We ran hybrid DFT (HSE06) on Zn on the Mn site in Ac2MnNiO6 (C2/m) (1/4 substitution) and found that its calculated occupied-unoccupied gap is 0.680 eV, its net μ_spin per cell is 15 μB and its maximum local spin moment is 2.846 μB. We ran SCAN on Au on the In site in corundum-type indium oxide (1/12 substitution) and found that its calculated occupied-unoccupied gap is 0.493 eV. We ran vdW-DF2 on Sb on the As site in AsP (P2_1/m) (1/16 substitution) and found that its calculated occupied-unoccupied gap is 0.049 eV. When Ir on the Mg site in antifluorite magnesium germanide (1/32 substitution) is calculated with r2SCAN+rVV10 (remark: doubtful: the moment doesn't fit the electron count, so bands are partly filled on this k-mesh), the calculated occupied-unoccupied gap is 0.000 eV. When Ga6Al2NP7 (R3m) is calculated with OFR2, the calculated occupied-unoccupied gap is 0.000 eV. We ran rMS-RPBEl on a neutral missing O atom (site 7 of 8) in NiTeO2 (P1) (calculated in a cell of 32 atoms) and found that its calculated occupied-unoccupied gap is 0.163 eV. We ran hybrid DFT (HSE06) on Pt on the In site in chalcopyrite copper indium diselenide (1/8 substitution) (remark: doubtful: the cell isn't fully relaxed) and found that its calculated occupied-unoccupied gap is 0.000 eV. We ran hybrid DFT (HSE06) on a neutral K vacancy (6-fold site) in K4CdBr6 (R-3c) (44-atom cell) and found that its calculated occupied-unoccupied gap is 0.000 eV. When As on the Sn site (site 3 of 6) in SiSn (Pm) (1/12 substitution) is calculated with DFT-PBEsol, the calculated occupied-unoccupied gap is 0.000 eV. We ran rVV10 on a neutral Te vacancy (site 2 of 2) in WMoS2SeTe (P3m1) (36-atom cell) and found that its calculated occupied-unoccupied gap is 0.000 eV. When Ga4BAs4Sb (R3m) is calculated with HSEsol, the calculated occupied-unoccupied gap is 0.000 eV. We ran r2SCAN0 on Ir on the Co site (3-fold site) in Rb5Co2O4 (P-1) (1/8 substitution) and found that its calculated occupied-unoccupied gap is 3.245 eV, its net μ_spin per cell is 18 μB and its maximum local spin moment is 2.528 μB. We ran HSE03 on a neutral Ga vacancy (site 5 of 5) in InGa5PSb5 (P3m1) (36-atom cell) (remark: doubtful: the moment doesn't fit the electron count, so bands are partly filled on this k-mesh) and found that its calculated occupied-unoccupied gap is 0.000 eV, its net μ_spin per cell is 1.18 μB and its maximum local spin moment is 0.188 μB. When Bi on the Cd site in Cu2CdSiS2Se2 (C2) (1/4 substitution) is calculated with hybrid DFT (HSE06), the calculated occupied-unoccupied gap is 0.000 eV. When a neutral missing Ge atom (site 6 of 8) in Ti2PtPdGe2 (Pm) (calculated in a cell of 48 atoms) is calculated with hybrid DFT (HSE06), the calculated occupied-unoccupied gap is 0.197 eV. We ran HSEsol on a neutral missing Se atom (next to 1 In and 3 Mg) in Mg2CuInSe4 (Cm) (calculated in a cell of 32 atoms) and found that its calculated occupied-unoccupied gap is 0.806 eV. When CaPd3S4 (Pm-3n) is calculated with DFT-PBEsol, the calculated occupied-unoccupied gap is 0.000 eV. When In5Ga3As8 (Pmm2) is calculated with GAM, the calculated occupied-unoccupied gap is 0.022 eV. We ran DFT-PBEsol on a neutral Ga vacancy (site 2 of 6) in InGa6AsSb6 (Cm) (42-atom cell) and found that its calculated occupied-unoccupied gap is 0.000 eV. When Ni substituting for Fe in LiFeW2O8 (C2/c) (1 in 4) is calculated with DD-PBE0 (remark: not the ground state), the calculated occupied-unoccupied gap is 1.787 eV, the net μ_spin per cell is 16 μB and the maximum local spin moment is 4.069 μB. We ran DFT (r2SCAN) on Au on the Ni site in Ra2IrNiO6 (Fm-3m) (1/4 substitution) (remark: doubtful: the moment doesn't fit the electron count, so bands are partly filled on this k-mesh) and found that its calculated occupied-unoccupied gap is 0.000 eV. When Se on the As site (site 3 of 4) in Ga7P3As4 (R3m) (with 25% selenium) is calculated with AM05, the calculated occupied-unoccupied gap is 0.000 eV. When Zn on the In site (site 3 of 3) in In5P3As2 (C2) (1/20 substitution) is calculated with hybrid DFT (HSE06), the calculated occupied-unoccupied gap is 0.000 eV. We ran DFT (r2SCAN) on a substitutional Li atom in diamond-cubic germanium (with 6.25% lithium) and found that its calculated occupied-unoccupied gap is 0.000 eV.